When Co at the Σ7 (321)[1̄11] STGB of bcc W (1 solute atom per 0.94 nm²) is calculated with DFT (PBEsol) (remark: the same calculation in r2SCAN missed its lab check), the segregation energy at the preferred site with respect to the substitutional position in bulk W (negative = exothermic) is -1.36 eV.